Formula; Space group; System; Method; Remark; Result
amorphous SiO2 with 4.1 OH per nm²; -; "HfCl4 adsorbed on a full inhibitor layer of HCOOH (bound by HCOOH + OH* → CHO2* + H2O; 4.1 per nm²), 1.45 nm² cell"; r²SCAN+rVV10; "not checked against measurements; one patch of a glass that a learned potential made; the slab has a lower form"; E_ads of the molecule (negative = bound) -1.29 eV
Mo; Im-3m; suspended (110)-oriented film, 1.78 nm in thickness,, slab of 8 atomic layers, ordered F adlayer (7.1 atoms/nm²) on the top surface; PBEsol on rescaled r²SCAN geometries; -; electronic density of states D(EF) per atom of the conducting material 0.699 states/(eV atom)